DFT results

HSE gives Pb2Y12As7Sb7 (P-1, no. 2) (close pair) a density of states within about 0.4 eV of the Fermi level of 0.244 states/eV per atom.

HSE gives Zr substituting for Ti in TiWRu3Co3 (P-4m2) (1 in 4) a density of states within about 0.4 eV of the Fermi level of 0.647 states/eV per atom.

r²SCAN predicts that cadmium at the zinc position (14-fold site) in Zn8Pd4La (C2/m, no. 12) (1 in 16) has a density of states within about 0.4 eV of the Fermi level of 0.441 states/eV per atom.

TASK gives Nb substituting for Fe in FeSn2 (I4/mcm) (12.5% Nb) (remark: not the ground state) a density of states within about 0.4 eV of the Fermi level of 0.528 states/eV per atom, a spin polarisation near the Fermi level of -32.95 %, a net spin moment of the cell of 17.01 μB and a largest spin moment on one atom of 2.962 μB.

DFT-LDA predicts that Pd4Pt2GeSi2 (P1, no. 1) has a density of states within about 0.4 eV of the Fermi level of 0.226 states/eV per atom.

MS-B86bl predicts that Y6Ru8BiSb (P2/m) has a density of states within about 0.4 eV of the Fermi level of 0.588 states/eV per atom and an energy of mixing from Y3Ru4Sb and Y3Ru4Bi in the R-3m structure of 0.317 meV/atom.

MS-PBEl gives Ta substituting for Th in Th2Fe17H3 (R-3m) (1 in 4) a density of states within about 0.4 eV of the Fermi level of 0.897 states/eV per atom, a spin polarisation near the Fermi level of -12.80 %, a net spin moment of the cell of 68.14 μB and a largest spin moment on one atom of 2.605 μB.

r²SCAN-L gives a neutral interstitial oxygen atom in WV2 (I4/mmm, no. 139) (27-atom cell) a density of states within about 0.4 eV of the Fermi level of 0.971 states/eV per atom.

BEEF-vdW gives Ti5Si2N3 (Immm, no. 71) a density of states within about 0.4 eV of the Fermi level of 0.674 states/eV per atom.

GGA-PBEsol gives a neutral missing nickel atom (next to 8 Ni and 2 Si) in Ni11YSi (C2/m, no. 12) (26-atom cell) a density of states within about 0.4 eV of the Fermi level of 1.528 states/eV per atom, a spin polarisation near the Fermi level of -14.55 %, a net spin moment of the cell of 2.795 μB and a largest spin moment on one atom of 0.218 μB.

optB86b-vdW predicts that iodine at the bromine position in ThBrCl (P21/m, no. 11) (1 in 8) has a density of states within about 0.4 eV of the Fermi level of 0.480 states/eV per atom.

HSE gives yttrium at the barium position in SnAu3Ba2Sb4 (C222, no. 21) (1 in 6) a density of states within about 0.4 eV of the Fermi level of 0.228 states/eV per atom.

HISS gives a neutral Al vacancy (site 1 of 2) in Hf4Ta2Al3C3 (C2/c) (24-atom cell) a density of states within about 0.4 eV of the Fermi level of 0.361 states/eV per atom.

r²SCAN+rVV10 predicts that copper at the silver position in B11 AgTi (P4/nmm, no. 129) (1 in 16) has a density of states within about 0.4 eV of the Fermi level of 0.502 states/eV per atom.

TASK gives Ge substituting for Al (7-fold site) in Mg3Ag2Al7 (R-3m) (1 in 28) (remark: doubtful) a density of states within about 0.4 eV of the Fermi level of 0.275 states/eV per atom.

TM gives indium at the tin position (site 1 of 3) in Sn6Nb6Ca (P6/mmm, no. 191) (1 in 12) a density of states within about 0.4 eV of the Fermi level of 0.577 states/eV per atom.